crystal; system; theory; remark; initial-state Zn 1s core-level shift (CLS) from the mean Zn binding energy in the defect-free film [eV]; defect-induced initial-state shift in the Zn 1s binding energy of the same atom [eV]
InGaZnO4 in the amorphous phase; "Zn atom (bonded to 5 O; 3.39 Å from the defect) at interstitial H (charge -1; as H on metal; nearest metals In at 1.9 Å, Ga at 2.0 Å, Zn at 2.6 Å, Ga at 3.1 Å and Zn at 3.4 Å)"; r²SCAN; "not checked against measurements; a learned potential made the glass; usually not the lowest form at this charge; without the cell's charged background, about 0.2 eV higher per unit of positive charge; with the core hole its sign may differ"; -0.11; 0.12
a-InGaZnO (In:Ga:Zn = 2:1:3); "Zn atom (bonded to 5 O; to 4 O without the defect; 3.22 Å from the defect) at an O vacancy holding one H (charge +1; as H on metal; the missing O was bonded to 2 In and 2 Zn; nearest metals In at 1.9 Å, Zn at 1.9 Å, In at 2.4 Å, Zn at 2.4 Å and Zn at 3.7 Å)"; r²SCAN; "not checked against measurements; a learned potential made the glass; without the cell's charged background, about 0.2 eV higher per unit of positive charge; with the core hole its sign may differ"; -0.41; -0.10
a-InGaZnO (In:Ga:Zn = 1:3:6); "Zn atom (bonded to 4 O; 3.71 Å from the defect) at an O vacancy holding one H (charge -1; as H on metal; the missing O was bonded to 1 In, 1 Ga and 2 Zn; nearest metals Ga at 1.9 Å, Zn at 2.0 Å, Zn at 2.3 Å, In at 2.9 Å and Zn at 3.5 Å)"; r²SCAN; "not checked against measurements; a learned potential made the glass; it may ionize in a larger cell; metals trap two of the electrons, and in HSE06 such forms are almost never as stable as charge +1; without the cell's charged background, about 0.2 eV higher per unit of positive charge; with the core hole its sign may differ"; 0.04; 0.12
a-InGaZnO (In:Ga:Zn = 2:1:1); "Zn atom (bonded to 4 O; 2.61 Å from the defect) at interstitial H (charge -1; as a hydroxyl; nearest metals In at 2.6 Å, Zn at 2.6 Å, In at 2.6 Å, In at 2.6 Å and Zn at 2.7 Å)"; r²SCAN; "not checked against measurements; a learned potential made the glass; it may ionize in a larger cell; metals trap two of the electrons, and in HSE06 such forms are almost never as stable as charge +1; without the cell's charged background, about 0.2 eV higher per unit of positive charge; with the core hole its sign may differ"; 0.42; 0.20
a-InGaZnO (In:Ga:Zn = 1:3:2); "Zn atom (bonded to 4 O; 3.96 Å from the defect) at an O vacancy (charge 0; the missing O was bonded to 3 Ga; nearest metals Ga at 1.4 Å, Ga at 1.7 Å, Ga at 1.9 Å, Zn at 3.5 Å and Zn at 3.5 Å)"; r²SCAN; "not checked against measurements; a learned potential made the glass; with the core hole its sign may differ"; -0.33; -0.21
amorphous indium zinc oxide with an atomic In:Zn ratio of 1:5; "Zn atom (bonded to 4 O; 3.15 Å from the defect) at an O vacancy (charge 0; the missing O was bonded to 3 In; nearest metals In at 1.8 Å, In at 1.9 Å, In at 2.3 Å, Zn at 3.1 Å and Zn at 3.2 Å)"; r²SCAN; "not checked against measurements; a learned potential made the glass; with the core hole its sign may differ"; 0.27; 0.08
amorphous indium zinc oxide with an atomic In:Zn ratio of 1:3; "Zn atom (bonded to 3 O; to 4 O without the defect; 2.13 Å from the defect) at an O vacancy holding one H (charge -1; as H on metal; the missing O was bonded to 1 In and 3 Zn; nearest metals In at 1.4 Å, Zn at 1.8 Å, Zn at 2.1 Å, Zn at 2.7 Å and Zn at 3.3 Å)"; r²SCAN; "not checked against measurements; a learned potential made the glass; it may ionize in a larger cell; metals trap two of the electrons, and in HSE06 such forms are almost never as stable as charge +1; without the cell's charged background, about 0.2 eV higher per unit of positive charge; with the core hole its sign may differ"; 0.42; 0.81
a-InGaZnO (In:Ga:Zn = 1:2:1); "Zn atom (bonded to 4 O; 3.90 Å from the defect) (the higher in shift of 2 such) at an O vacancy (charge +2; the missing O was bonded to 1 In, 2 Ga and 1 Zn; nearest metals Ga at 2.4 Å, Zn at 2.5 Å, In at 2.5 Å, Ga at 2.8 Å and Ga at 3.6 Å)"; r²SCAN; "not checked against measurements; a learned potential made the glass; without the cell's charged background, about 0.2 eV higher per unit of positive charge; with the core hole its sign may differ"; 0.37; 0.22
amorphous In-Ga-Zn oxide (In:Ga:Zn = 4:2:3); "Zn atom (bonded to 5 O; to 4 O without the defect; 3.36 Å from the defect) at an O vacancy holding one H (charge +1; as H on metal; the missing O was bonded to 1 In, 1 Ga and 2 Zn; nearest metals Zn at 1.8 Å, Zn at 2.1 Å, In at 2.5 Å, Ga at 2.9 Å and Zn at 3.4 Å)"; r²SCAN; "not checked against measurements; a learned potential made the glass; without the cell's charged background, about 0.2 eV higher per unit of positive charge; with the core hole its sign may differ"; 0.22; -0.17
amorphous In-Zn oxide (In:Zn = 1:2); "Zn atom (bonded to 4 O; 3.45 Å from the defect) at an O vacancy holding two H (charge +2; as one H on metal and a hydroxyl; the missing O was bonded to 2 In and 2 Zn; nearest metals Zn at 1.9 Å, In at 2.0 Å, In at 2.3 Å, Zn at 3.0 Å and Zn at 3.5 Å)"; r²SCAN; "not checked against measurements; a learned potential made the glass; without the cell's charged background, about 0.2 eV higher per unit of positive charge; with the core hole its sign may differ"; 0.26; 0.52
amorphous In-Ga-Zn oxide (In:Ga:Zn = 2:1:2); "Zn atom (with a share of the trapped electrons; neighbours O at 1.98 and 2.07 Å; nearest metal Zn at 2.41 Å; 2.55 Å from the defect) at an O vacancy holding one H (charge -1; as H on metal; the missing O was bonded to 2 In and 2 Zn; nearest metals In at 2.2 Å, In at 2.2 Å, Zn at 2.5 Å, Zn at 2.9 Å and Zn at 3.0 Å)"; r²SCAN; "not checked against measurements; a learned potential made the glass; it may ionize in a larger cell; metals trap two of the electrons, and in HSE06 such forms are almost never as stable as charge +1; includes a lasting rearrangement of the glass; without the cell's charged background, about 0.2 eV higher per unit of positive charge; with the core hole its sign may differ"; 1.18; 0.71
a-InGaZnO (In:Ga:Zn = 1:1:2); "Zn atom (neighbours O at 1.93, 2.02, 2.02 and 2.03 Å; nearest metal Zn at 2.93 Å; 3.92 Å from the defect) at interstitial H (charge +1; as a hydroxyl; nearest metals Zn at 2.3 Å, In at 2.5 Å, Zn at 2.6 Å, In at 2.7 Å and Zn at 3.2 Å)"; r²SCAN; "not checked against measurements; a learned potential made the glass; without the cell's charged background, about 0.2 eV higher per unit of positive charge; with the core hole its sign may differ"; -0.10; -0.57
amorphous gallium zinc oxide with an atomic Ga:Zn ratio of 1:5; "Zn atom (neighbours O at 1.96, 2.03 and 2.08 Å; H at 1.68 Å; nearest metal Zn at 2.81 Å; 1.68 Å from the defect) at an O vacancy holding two H (charge +2; as one H on metal and a hydroxyl; the missing O was bonded to 4 Zn; nearest metals Zn at 2.1 Å, Zn at 2.2 Å, Zn at 2.3 Å, Zn at 2.8 Å and Zn at 3.7 Å)"; r²SCAN; "not checked against measurements; a learned potential made the glass; without the cell's charged background, about 0.2 eV higher per unit of positive charge; with the core hole its sign may differ"; 0.95; -0.16
amorphous In-Ga-Zn oxide (In:Ga:Zn = 1:1:4); "Zn atom (with a share of the trapped electrons; neighbours O at 1.96, 2.09 and 2.19 Å; nearest metal Ga at 2.57 Å; 1.72 Å from the defect) at an O vacancy (charge 0; the missing O was bonded to 1 In, 1 Ga and 2 Zn; nearest metals Ga at 1.6 Å, Zn at 1.7 Å, In at 2.4 Å, Zn at 2.6 Å and Zn at 3.3 Å)"; r²SCAN; "not checked against measurements; a learned potential made the glass; with the core hole its sign may differ"; 0.93; 0.67
amorphous gallium zinc oxide with an atomic Ga:Zn ratio of 1:2; "Zn atom (bonded to 3 O; to 4 O without the defect; 2.43 Å from the defect) at an O vacancy holding one H (charge +1; as H on metal; the missing O was bonded to 1 Ga and 3 Zn; nearest metals Ga at 1.8 Å, Zn at 1.9 Å, Zn at 2.4 Å, Zn at 3.0 Å and Zn at 3.2 Å)"; r²SCAN; "not checked against measurements; a learned potential made the glass; without the cell's charged background, about 0.2 eV higher per unit of positive charge; with the core hole its sign may differ"; 0.47; 0.52
a-InGaZnO (In:Ga:Zn = 2:3:1); "Zn atom (bonded to 3 O and 1 H; to 4 O without the defect; 2.25 Å from the defect) at an O vacancy holding two H (charge 0; as two H on metals; the missing O was bonded to 2 In, 1 Ga and 1 Zn; nearest metals In at 1.8 Å, Ga at 2.1 Å, Zn at 2.4 Å, In at 2.4 Å and In at 3.4 Å)"; r²SCAN; "not checked against measurements; a learned potential made the glass; with the core hole its sign may differ"; 0.62; 0.34
amorphous gallium zinc oxide with an atomic Ga:Zn ratio of 2:1; "Zn atom (bonded to 5 O; 2.88 Å from the defect) at an O vacancy holding one H (charge -1; as H on metal; the missing O was bonded to 2 Ga and 1 Zn; nearest metals Ga at 1.3 Å, Ga at 2.0 Å, Zn at 2.1 Å, Ga at 3.1 Å and Ga at 3.3 Å)"; r²SCAN; "not checked against measurements; a learned potential made the glass; metals trap two of the electrons, and in HSE06 such forms are almost never as stable as charge +1; without the cell's charged background, about 0.2 eV higher per unit of positive charge; with the core hole its sign may differ"; 0.25; -0.16
a-InGaZnO (In:Ga:Zn = 5:1:6); "Zn atom (bonded to 4 O; 3.69 Å from the defect) at interstitial H (charge +1; as a hydroxyl; nearest metals Zn at 2.6 Å, Ga at 2.7 Å, Zn at 2.8 Å, Zn at 2.8 Å and In at 2.9 Å)"; r²SCAN; "not checked against measurements; a learned potential made the glass; without the cell's charged background, about 0.2 eV higher per unit of positive charge; with the core hole its sign may differ"; 0.09; -0.02
amorphous In-Ga-Zn oxide (In:Ga:Zn = 3:1:1); "Zn atom (neighbours O at 1.89, 1.93, 2.05 and 2.19 Å; nearest metal In at 3.12 Å; 2.07 Å from the defect) at an O vacancy (charge +2; the missing O was bonded to 2 In, 1 Ga and 1 Zn; nearest metals Zn at 2.1 Å, In at 2.4 Å, Ga at 2.5 Å, In at 2.7 Å and Zn at 3.3 Å)"; r²SCAN; "not checked against measurements; a learned potential made the glass; includes a lasting rearrangement of the glass; without the cell's charged background, about 0.2 eV higher per unit of positive charge; with the core hole its sign may differ"; 0.39; 0.56